First-principles data

Calculations on Rb2ZnSnTe4 [I-42m] with DD-RSH-CAM with spin-orbit coupling yield a calculated excess of the least direct gap over the band gap by DD-RSH-CAM of 0.55 eV.
Calculations on the (10-12) surface plane of Hf5Sb3 [P63/mcm] with DFT (r2SCAN) yield a surface energy of 1.10 J/m².
Calculations on CdSnP2 chalcopyrite with an optimally tuned hybrid (PBE-based) yield a tuned share of exact exchange at short range of 20.2 % and a spread of the Wannier function that it's tuned on of 3.86 Å².
Calculations on the (01-1) surface plane of Bi3Ni4ScO12 [P1] with r²SCAN+U+rVV10 (remark: may be polar) yield a surface energy of 1.27 J/m².
Calculations on Sc2SiTe [R-3m] with r²SCAN+rVV10 yield a volume of 22.9 Å³ per atom.
With DFT (r2SCAN), we obtain for Sc15RhMo8O48 [Fmm2] a formation energy of -2.96 eV per atom.
Calculations on the (11-21) surface of CaCdGe [P-62m] with DFT (r2SCAN) (remark: on the CaGe side of (11−21), next to Ca, Cd and Ge) yield an energy of H2's fragments side by side in r2SCAN of -0.62 eV.
Calculations on the (0001) surface plane of CaCuBi [P63/mmc] with DFT (r2SCAN) yield a surface energy of 0.79 J/m².